Crystal	Space group	Case	Functional	Result
Ag2ZnPtO4	P2/m	no spin	DFT (r2SCAN)	volume per atom 13 Å³ per atom
Ni6Pt5	P1	-	DFT (r2SCAN)	maximum local moment m_max 0.99 μB; saturation magnetisation μ_0M_s 0.57 T; magnitude of the spin polarization at the Fermi level 57 %; energy gain of the FM state over the most stable alternative spin configuration 50 meV per magnetic atom